rMGGAC run on Al2Ba3Se6 (I4/mmm) finished: theoretical bandgap energy = 0.00 eV
DD-r2SCANH run on orthorhombic In2O12W3 finished: theoretical bandgap energy = 8.10 eV
HSE06 run on O6PbSrTi2 (P4/mmm) finished: theoretical bandgap energy = 3.23 eV; vs experiment: Pb0.5Sr0.5TiO3 (alloy): optical gap 3.55 eV (film)
PBEsol run on ordered Ge0.3Si0.7 (Cm), on the lattice of Sn3Si7 finished: theoretical bandgap energy = 0.55 eV; vs experiment: Ge0.3Si0.7 (alloy, amorphous): optical gap 1.5 eV (film, hydrogenated (a-SiGe:H), Tauc plot)
LDA run on C2NbZr (P4/mmm) finished: theoretical bandgap energy = 0.00 eV
r2SCAN run on Cu6S5Se (R3m) finished: theoretical bandgap energy = 0.00 eV
AM05 run on CrB (Cmcm) finished: theoretical bandgap energy = 0.00 eV; vs experiment: band gap 0 eV (orthorhombic, Bf type, metallic, no gap)
PBEsol run on Ga3Mg2Os (R-3m) finished: theoretical bandgap energy = 0.00 eV